Li2PbF6 (P321, trigonal) was studied in HISS, where its electron effective mass equals 0.99 electron masses.
C20H14N2 (P-1) (at 2 GPa) was studied in rVV10 (remark: doubtful: the cell isn't fully relaxed), where its electron effective mass equals 2.48 electron masses.
LiYPo2 (R-3m, rhombohedral) was studied in DFT (PBEsol), where its electron effective mass equals 0.35 electron masses.
Within hybrid DFT (HSE06), NaAu3ZrTe4 (P-42m, tetragonal) (-3.6% (100) biaxial strain) (remark: doubtful) is found to have an electron effective mass of 0.71 electron masses.
Within hybrid DFT (HSE06), LuScTa2N4O2 (Fmm2, orthorhombic) (remark: doubtful) is found to have an electron effective mass of 0.54 electron masses.
Ge3AsO4F3 (P1, triclinic) was studied in DFT (PBEsol) (remark: doubtful), where its electron effective mass equals 1.43 electron masses.
Within rVV10, beta-KrF2 (P42/mnm) (remark: doubtful) is found to have an electron effective mass of 1.04 electron masses.
Within optB88-vdW, C5H7N11O6 (P-1, triclinic) (at p = 0.5 GPa) (remark: doubtful) is found to have an electron effective mass of 4.18 electron masses.
KNaTlPO4 (I-4, tetragonal) was studied in DFT (r2SCAN), where its electron effective mass equals 0.82 electron masses.
Within DFT (PBEsol), CdPbHg4Se2Te4 (C2) is found to have an electron effective mass of 0.42 electron masses.
Within DFT (PBEsol), cubic BaTiO3 (Pm-3m, cubic) (at p = 8 GPa) is found to have an electron effective mass of 0.54 electron masses. Experimentally, BaTiO3 (P4mm) at ambient pressure has an electron mass of 6.5 m_e.
MgCs2SiTeSe3 (Cm) was studied in DFT (PBEsol), where its electron effective mass equals 0.58 electron masses.
Within hybrid DFT (HSE06), CuAuAl2Se4 (I-4) (at 2 GPa) is found to have an electron effective mass of 0.15 electron masses.
Within DFT (r2SCAN), Na6SnS4 (P6_3mc, hexagonal) is found to have an electron effective mass of 0.44 electron masses.
RbCdInCl6 (P312, trigonal) was studied in DFT (PBEsol), where its electron effective mass equals 0.60 electron masses.
RbLiCuAs (P2_1/m, monoclinic) ((001) plane strained biaxially by +3%, remaining dimensions unchanged) was studied in DFT (r2SCAN), where its electron effective mass equals 0.34 electron masses.
alpha-SnS (-1.6% (001) biaxial strain) was studied in LAK, where its electron effective mass equals 0.33 electron masses. When unstrained SnS (orthorhombic, Pnma) is measured, the electron mass is 0.45 m_e (density-of-states).
C2Br6Zn (P21/c) (at 2 GPa) was studied in rVV10, where its electron effective mass equals 0.86 electron masses.
C2H6S2 (P2_12_12_1, orthorhombic) was studied in HISS, where its electron effective mass equals 1.46 electron masses.
Within r2SCAN+D3(BJ), C2H8BrN (C2/m, monoclinic) (using the C2H8IN cell parameters) is found to have an electron effective mass of 0.89 electron masses.
Al2TeO6 (P-31m, trigonal) was studied in SCAN, where its electron effective mass equals 0.35 electron masses.
Within DFT (PBEsol), ordered MgSe0.25S0.25Te0.5 (P1, triclinic) is found to have an electron effective mass of 0.21 electron masses.
TlNO2 (P3_121, trigonal) was studied in DFT (PBEsol), where its electron effective mass equals 0.99 electron masses.
cubic perovskite RbCdF3 was studied in MS-B86bl, where its electron effective mass equals 0.45 electron masses.